Computed values

## C6H6Cl2FeN2S2 in C2/c, (201) surface, ending in H over H, C, C (out of CCl), Cl (out of CCl), H, S, N and FeC2, from the bulk band edges
DFT-HSE06 results
electron affinity: 1.95 eV

## triclinic C20H12Cd3N14S6 in P-1, (110) facet, outermost layer S (out of CS), subsurface C (out of CS) and CdCN, from the bulk band edges
DFT-HSE06 results
electron affinity: 3.71 eV

## Ge3N4 in I-43d, (310) surface, ending in 2 Ge over N, from the bulk band edges
DFT-r2SCAN results
electron affinity: 3.75 eV

## cubic Yb2MgS4 in Fd-3m, (100) facet, outermost layer half a layer of Mg, subsurface Yb2S4, from the bulk band edges
DFT-r2SCAN results
electron affinity: 5.66 eV